Calculations on thorium zirconium oxide (Th$_{3}$ZrO$_{8}$) (Pm$\bar{3}$m, #221) with r²SCAN yield a density of 9.23 g/cm³, an energy above competing phases of 87 meV/atom and a cohesive energy of 7.85 eV/atom. Calculations on thorium iridium tin germanide (Th$_{3}$Ir$_{3}$Sn$_{2}$Ge) (Amm2, #38) with GGA-PBEsol yield a density of 13.63 g/cm³ and a states at Fermi level of 0.21 per eV per atom. Calculations on calcium platinum nitride (Ca$_{3}$PtN) (Pm$\bar{3}$m, #221) with r2SCAN+rVV10 yield a density of 5.22 g/cm³, an energy above competing phases of 64 meV/atom, a cohesive energy of 4.38 eV/atom and a states at Fermi level of 0.48 per eV per atom. Calculations on calcium rhodium fluoride (CaRhF$_{6}$) (R$\bar{3}$, #148) with r²SCAN yield a density of 3.66 g/cm³, an energy above competing phases of -31 meV/atom and a cohesive energy of 4.27 eV/atom. Calculations on CaBaSiO$_{4}$ (Pnma, #62) with r²SCAN yield a density of 4.35 g/cm³, an energy above competing phases of 24 meV/atom and a cohesive energy of 6.16 eV/atom. With r2SCAN+rVV10, we obtain for AlTlSi$_{3}$P$_{4}$ (Cm, #8) a density of 3.45 g/cm³ and a cohesive energy of 4.06 eV/atom. With r²SCAN, we obtain for the U-Au-Cd compound UAu$_{4}$Cd$_{2}$ (I4/mmm, #139) a density of 14.63 g/cm³, an energy above competing phases of -43 meV/atom, a cohesive energy of 3.41 eV/atom and a states at Fermi level of 0.48 per eV per atom. With r²SCAN, we obtain for lanthanum iridium silicide (LaIrSi) (P2$_{1}$3, #198) a density of 9.05 g/cm³, an energy above competing phases of -68 meV/atom, a cohesive energy of 6.34 eV/atom and a states at Fermi level of 0.31 per eV per atom. Calculations on actinium gold silicide (Ac$_{3}$Au$_{2}$Si$_{2}$) (C2/m, #12) with r²SCAN yield a density of 9.53 g/cm³, an energy above competing phases of 52 meV/atom, a cohesive energy of 4.61 eV/atom and a states at Fermi level of 0.67 per eV per atom. Calculations on β-HfNCl with rev-vdW-DF2 yield a density of 7.39 g/cm³ and an energy above competing phases of -147 meV/atom. With r²SCAN, we obtain for radium yttrium sulfide (RaYS$_{2}$) (R$\bar{3}$m, #166) a density of 5.81 g/cm³, an energy above competing phases of 54 meV/atom, a cohesive energy of 5.09 eV/atom and a states at Fermi level of 0.40 per eV per atom. Calculations on ZnPbTeO$_{6}$ (P312, #149) with r2SCAN+rVV10 yield a density of 7.74 g/cm³, an energy above competing phases of 23 meV/atom and a cohesive energy of 3.93 eV/atom.